When Ti2CrN3 in C2/m, #12 is calculated with DFT (PBEsol), the net magnetic moment is 0.21 μB per atom. We ran DFT (PBE) on CrTaS4 in Cmmm and found that its net magnetic moment is 0.45 μB per atom. When Fe3CoPtNi in P3m1, #156 is calculated with DFT (PBE), the net magnetic moment is 1.74 μB per atom. We ran DFT (r2SCAN) on MnCoAl2 in P4/mmm, #123 (-2.4% (110) biaxial strain) (remark: doubtful) and found that its net magnetic moment is 0.39 μB per atom. When MnFeNi6 in P4/mmm, #123 (-3% (001) biaxial strain) is calculated with DFT (PBE), the net magnetic moment is 1.19 μB per atom. We ran DFT (PBE) on LiCoF4 in P21/c, #14 (uniaxial strain ε = +2% along [010]) and found that its net magnetic moment is 0.00 μB per atom. We ran WC on Fe7W in Im-3m, #229 (+2.25% [110]/[001] shear strain) and found that its net magnetic moment is 1.71 μB per atom. We ran RPBE on Mn2OTe in P3m1, #156 and found that its net magnetic moment is 2.20 μB per atom. We ran DFT (LDA) on MgCr4O8 in F-43m, #216 and found that its net magnetic moment is 0.77 μB per atom. When NaNdZr2O6 in Fm-3m (at 15 GPa) is calculated with DFT (PBE), the net magnetic moment is 0.30 μB per atom. We ran PBE+U on CuZrTeO6 in P42nm, #102 and found that its net magnetic moment is 0.11 μB per atom. We ran DFT (PBE) on V2S5 (vanadium pentasulfide) in Cmmm, #65 (relaxed from P2/m) and found that its net magnetic moment is 0.12 μB per atom. When PtNi3 in Pmmm is calculated with DFT (PBEsol), the net magnetic moment is 0.58 μB per atom. As measured, Ni0.75Pt0.25 (alloy) has a saturation moment per atom of 0.44 μB. When Fe4N (tetrairon nitride) in R-3m, #166 is calculated with DFT (PBEsol), the net magnetic moment is 1.30 μB per atom. Experiment gives Fe4N (Pm-3m) a saturation moment per atom of 1.78 μB. We ran DFT (PBE) on CaTiAsBr in Pmm2, #25 (in the CaTiAsI lattice) and found that its net magnetic moment is 0.50 μB per atom. When NaTlCrO3 in Pna21, #33 is calculated with PBE+U, the net magnetic moment is 0.33 μB per atom. We ran DFT (PBE) on WFeCu2Sb2 in P4mm, #99 and found that its net magnetic moment is 0.00 μB per atom. We ran r2SCAN+rVV10 on LiLaVO4 in P4/nmm, #129 (ferromagnetic order) (remark: doubtful: it relaxed to a cell whose proportions differ from the given one's by over 8%) and found that its net magnetic moment is 0.14 μB per atom. When MnVO3 in R-3 (at 6 GPa) is calculated with DFT (r2SCAN), the net magnetic moment is 0.80 μB per atom. We ran DFT (r2SCAN) on AgMnTiO4 in Pnma and found that its net magnetic moment is 0.57 μB per atom. We ran DFT (LDA) on B2 NiMn in Pm-3m, #221 (+1.5% [001]/[110] shear strain) and found that its net magnetic moment is 2.05 μB per atom. When MnPd in P-6m2 is calculated with TPSS (remark: not the ground state), the net magnetic moment is 2.19 μB per atom. When SrCrSbO4 in Pnma is calculated with DFT (r2SCAN), the net magnetic moment is 0.43 μB per atom. When CdMn3Te4 in P-3m1, #164 (magnetic moments reversed on every other (10-10) plane) is calculated with vdW-DF-C09, the net magnetic moment is 0.00 μB per atom. When KTiPCl in R3m (-3% uniaxial strain along [0001]) is calculated with DFT (PBEsol), the net magnetic moment is 0.25 μB per atom. When RuCoNi2Al4 in R-3m, #166 (+0.8% (0001) biaxial strain) is calculated with DFT (LDA), the net magnetic moment is 0.00 μB per atom. When a nanosheet of Ge2MnS4 is calculated with DFT (LDA), the net magnetic moment is 0.36 μB per atom. When Co2CuAl in P-6m2, #187 is calculated with DFT (PBE), the net magnetic moment is 0.55 μB per atom. When Sr2VP2O9 in Cc, #9 is calculated with PBE+U, the net magnetic moment is 0.07 μB per atom. When α-MnTe in P63/mmc (-3% biaxial strain in the (0001) plane) is calculated with SCAN, the net magnetic moment is 0.00 μB per atom. When AlBi2FeO6 in R3, #146 is calculated with DFT (PBE), the net magnetic moment is 0.50 μB per atom. When ThCo2Sn2 in P4/nmm (spins ferromagnetic) is calculated with rVV10, the net magnetic moment is 0.12 μB per atom.